{"compound": "YScPdAu", "space_group": "#216", "method": "r2SCAN", "mean Bader charge (Y) [e]": 1.72, "mean Bader charge (Sc) [e]": 1.60, "mean Bader charge (Pd) [e]": -1.54, "mean Bader charge (Au) [e]": -1.78}
{"compound": "Hf5Mn4Zn", "space_group": "P4/mmm", "method": "r2SCAN", "mean Bader charge (Hf) [e]": 1.05, "mean Bader charge (Mn) [e]": -1.05, "mean Bader charge (Zn) [e]": -1.04}